Computed values

## Sr2BN2F [No. 62]
DFT (r2SCAN) results
conduction-band density-of-states effective mass: 0.47 m0
effective density of states in the conduction band at 300 K: 8e+18 cm^-3
ΔE to next CB: 0.59 eV
effective mass of a hole (m*h): 1.4 m0
DOS effective mass m*_DOS (holes): 1.5 m0
valence-band effective DOS at 300 K: 4.5e+19 cm^-3

## K2Li3FeO4 [P21/c]
r2SCAN+U results
conduction-band density-of-states effective mass: 28 m0
effective density of states in the conduction band at 300 K: 3.6e+21 cm^-3
separation between the lowest conduction band and the next one of the same spin: 0.00 eV
effective mass of a hole (m*h): 5.0 m0
DOS effective mass m*_DOS (holes): 8.9 m0
valence-band effective DOS at 300 K: 6.6e+20 cm^-3

## lanthanum cobalt scandium oxide (La3Co2ScO9) [No. 164]
r2SCAN+U results
conduction-band density-of-states effective mass: 6.3 m0
effective density of states in the conduction band at 300 K: 4e+20 cm^-3
ΔE to next CB: 0.00 eV
effective mass of a hole (m*h): 4.3 m0
DOS effective mass m*_DOS (holes): 13 m0
valence-band effective DOS at 300 K: 1.2e+21 cm^-3

## Pb2IBrF2 [No. 99]
r2SCAN+rVV10 results
conduction-band density-of-states effective mass: 0.39 m0
effective density of states in the conduction band at 300 K: 6e+18 cm^-3
ΔE to next CB: 1.62 eV
effective mass of a hole (m*h): 1.1 m0
DOS effective mass m*_DOS (holes): 1.2 m0
valence-band effective DOS at 300 K: 3.1e+19 cm^-3

## europium lutetium silver telluride (EuLuAgTe3) [No. 63]
r2SCAN+rVV10 results
conduction-band density-of-states effective mass: 0.71 m0
effective density of states in the conduction band at 300 K: 1.5e+19 cm^-3
separation between the lowest conduction band and the next one of the same spin: 0.13 eV
energy of the opposite-spin conduction band minimum above the CBM: 0.08 eV
effective mass of a hole (m*h): 24 m0
DOS effective mass m*_DOS (holes): 11 m0

## CeAgO(AsO4) [No. 15]
DFT (r2SCAN) results
conduction-band density-of-states effective mass: 47 m0
effective density of states in the conduction band at 300 K: 8.1e+21 cm^-3
ΔE to next CB: 0.00 eV
effective mass of a hole (m*h): 7.3 m0
DOS effective mass m*_DOS (holes): 11 m0
valence-band effective DOS at 300 K: 9e+20 cm^-3

## Ba2Gd2Si4O13 [No. 15]
DFT (r2SCAN) results
conduction-band density-of-states effective mass: 32 m0
effective density of states in the conduction band at 300 K: 4.5e+21 cm^-3
separation between the lowest conduction band and the next one of the same spin: 0.00 eV
effective mass of a hole (m*h): 11 m0
DOS effective mass m*_DOS (holes): 9.4 m0
valence-band effective DOS at 300 K: 7.2e+20 cm^-3

## MgFeF5 [P21/c]
r2SCAN+U results
conduction-band density-of-states effective mass: 49 m0
effective density of states in the conduction band at 300 K: 8.6e+21 cm^-3
separation between the lowest conduction band and the next one of the same spin: 0.00 eV
effective mass of a hole (m*h): 19 m0
DOS effective mass m*_DOS (holes): 20 m0
valence-band effective DOS at 300 K: 2.2e+21 cm^-3

## Rb2Cd2SeS2 [No. 12]
r2SCAN+rVV10 results
conduction-band density-of-states effective mass: 0.27 m0
effective density of states in the conduction band at 300 K: 3.5e+18 cm^-3
ΔE to next CB: 1.76 eV
effective mass of a hole (m*h): 1.2 m0
DOS effective mass m*_DOS (holes): 3.2 m0
valence-band effective DOS at 300 K: 1.5e+20 cm^-3

## rubidium barium oxide (Rb2BaO2) [No. 14]
r2SCAN+rVV10 results
conduction-band density-of-states effective mass: 0.44 m0
effective density of states in the conduction band at 300 K: 7.2e+18 cm^-3
ΔE to next CB: 0.97 eV
effective mass of a hole (m*h): 13 m0
DOS effective mass m*_DOS (holes): 12 m0
valence-band effective DOS at 300 K: 1e+21 cm^-3

## SiCl2 [Pnma]
r2SCAN+rVV10 results
conduction-band density-of-states effective mass: 1.1 m0
effective density of states in the conduction band at 300 K: 2.9e+19 cm^-3
ΔE to next CB: 0.00 eV
effective mass of a hole (m*h): 0.66 m0
DOS effective mass m*_DOS (holes): 2.9 m0
valence-band effective DOS at 300 K: 1.3e+20 cm^-3

## C2H6OS [No. 14]
r2SCAN+rVV10 results
conduction-band density-of-states effective mass: 0.93 m0
effective density of states in the conduction band at 300 K: 2.2e+19 cm^-3
ΔE to next CB: 0.39 eV
effective mass of a hole (m*h): 22 m0
DOS effective mass m*_DOS (holes): 19 m0
valence-band effective DOS at 300 K: 2.1e+21 cm^-3

## Sr2HgO2At2 [C2/m]
r2SCAN+rVV10 results
conduction-band density-of-states effective mass: 0.33 m0
effective density of states in the conduction band at 300 K: 4.7e+18 cm^-3
ΔE to next CB: 1.78 eV
effective mass of a hole (m*h): 0.73 m0
DOS effective mass m*_DOS (holes): 1.3 m0
valence-band effective DOS at 300 K: 3.5e+19 cm^-3

## Cs2TeF6 [No. 164]
DFT (r2SCAN) results
conduction-band density-of-states effective mass: 4.1 m0
effective density of states in the conduction band at 300 K: 2.1e+20 cm^-3
ΔE to next CB: 0.74 eV
effective mass of a hole (m*h): 13 m0
DOS effective mass m*_DOS (holes): 22 m0
valence-band effective DOS at 300 K: 2.5e+21 cm^-3

## C8H12N6O3 [No. 2]
r2SCAN+rVV10 results
conduction-band density-of-states effective mass: 5.0 m0
effective density of states in the conduction band at 300 K: 2.8e+20 cm^-3
ΔE to next CB: 0.10 eV
effective mass of a hole (m*h): 14 m0
DOS effective mass m*_DOS (holes): 11 m0
valence-band effective DOS at 300 K: 9.7e+20 cm^-3

## Cs2PtAs2S6 [P-3]
r2SCAN+rVV10 results
conduction-band density-of-states effective mass: 2.3 m0
effective density of states in the conduction band at 300 K: 8.7e+19 cm^-3
ΔE to next CB: 0.95 eV
effective mass of a hole (m*h): 1.6 m0
DOS effective mass m*_DOS (holes): 2.1 m0
valence-band effective DOS at 300 K: 7.5e+19 cm^-3

## cesium niobium telluride (Cs2NbTe3) [No. 63]
r2SCAN+rVV10 results
conduction-band density-of-states effective mass: 2.1 m0
effective density of states in the conduction band at 300 K: 7.4e+19 cm^-3
separation between the lowest conduction band and the next one of the same spin: 0.01 eV
energy of the opposite-spin conduction band minimum above the CBM: 0.09 eV
effective mass of a hole (m*h): 11 m0
DOS effective mass m*_DOS (holes): 10 m0

## NaSr3SbO6 [No. 167]
DFT (r2SCAN) results
conduction-band density-of-states effective mass: 0.41 m0
effective density of states in the conduction band at 300 K: 6.6e+18 cm^-3
ΔE to next CB: 1.51 eV
effective mass of a hole (m*h): 3.0 m0
DOS effective mass m*_DOS (holes): 5.8 m0
valence-band effective DOS at 300 K: 3.5e+20 cm^-3

## lanthanum chromium tantalum nitride (La2CrTaN5) [No. 4]
DFT (r2SCAN) results
conduction-band density-of-states effective mass: 0.96 m0
effective density of states in the conduction band at 300 K: 2.4e+19 cm^-3
separation between the lowest conduction band and the next one of the same spin: 0.50 eV
effective mass of a hole (m*h): 4.5 m0
DOS effective mass m*_DOS (holes): 6.1 m0
valence-band effective DOS at 300 K: 3.7e+20 cm^-3

## calcium indium telluride (CaIn2Te4) [No. 66]
r2SCAN+rVV10 results
conduction-band density-of-states effective mass: 0.40 m0
effective density of states in the conduction band at 300 K: 6.4e+18 cm^-3
ΔE to next CB: 0.62 eV
effective mass of a hole (m*h): 0.55 m0
DOS effective mass m*_DOS (holes): 0.89 m0
valence-band effective DOS at 300 K: 2.1e+19 cm^-3

## actinium manganese chromium oxide (AcMn3Cr4O12) [No. 204]
r2SCAN+U results
conduction-band density-of-states effective mass: 21 m0
effective density of states in the conduction band at 300 K: 2.5e+21 cm^-3
separation between the lowest conduction band and the next one of the same spin: 0.00 eV
effective mass of a hole (m*h): 4.0 m0
DOS effective mass m*_DOS (holes): 8.3 m0
valence-band effective DOS at 300 K: 6e+20 cm^-3

## barium lanthanum indium oxide (BaLaInO4) [No. 29]
DFT (r2SCAN) results
conduction-band density-of-states effective mass: 0.50 m0
effective density of states in the conduction band at 300 K: 8.9e+18 cm^-3
ΔE to next CB: 0.36 eV
effective mass of a hole (m*h): 1.3 m0
DOS effective mass m*_DOS (holes): 2.6 m0
valence-band effective DOS at 300 K: 1.1e+20 cm^-3

## Rb3Tl4Cl8 [C2/m]
r2SCAN+rVV10 results
conduction-band density-of-states effective mass: 6.0 m0
effective density of states in the conduction band at 300 K: 3.7e+20 cm^-3
separation between the lowest conduction band and the next one of the same spin: 2.74 eV
effective mass of a hole (m*h): 17 m0
DOS effective mass m*_DOS (holes): 7.7 m0
valence-band effective DOS at 300 K: 5.3e+20 cm^-3

## lanthanum molybdenum oxide (La5Mo2O12) [No. 1]
r2SCAN+U results
conduction-band density-of-states effective mass: 7.3 m0
effective density of states in the conduction band at 300 K: 5e+20 cm^-3
separation between the lowest conduction band and the next one of the same spin: 0.12 eV
effective mass of a hole (m*h): 16 m0
DOS effective mass m*_DOS (holes): 10 m0
valence-band effective DOS at 300 K: 8.4e+20 cm^-3